Nb$_{2}$W$_{9}$ (space group #12) was studied in PET-OMAD-S (machine-learned potential) (remark: without LO-TO splitting), where its highest Γ-point phonon frequency equals 234 1/cm. Within PET-MAD-S 1.6+D3(BJ) (machine-learned potential), ordered AlP$_{0.2}$Sb$_{0.8}$ (space group #160) (+1% biaxial strain in the (0001) plane) is found to have an average volume per atom of 27.6 A^3/atom.